{"formula": "Ta₃W₂Mo (110)", "sg": "P4/mmm, tetragonal", "case": "4.5 Å film", "xc": "r²SCAN", "surface energy σ [J m⁻²]": 3.0}
{"formula": "TiV2Ir", "sg": "Ama2", "case": "(110) surface, 7.8 Å film", "xc": "PET-OMAD-S (machine-learned potential)", "surface energy σ [J m⁻²]": 2.9}
{"formula": "Ca4In3", "sg": "R-3", "case": "(10-10) surface, 8.3 Å film", "xc": "DFT-LDA", "remark": "doubtful: it includes the strain energy of another functional's geometry", "surface energy σ [J m⁻²]": 0.9}
{"formula": "RuGeSi (001)", "sg": "P4/nmm, tetragonal", "case": "10.7 Å film", "xc": "vdW-DF2", "remark": "doubtful: it includes the strain energy of another functional's geometry", "surface energy σ [J m⁻²]": 0.5}